{"formula": "trigonal AlGaN2", "sg": "P3m1", "xc": "PET-OMat-S+D3(BJ) (machine-learned potential)", "mean atomic volume [Å³ per atom]": 11.0}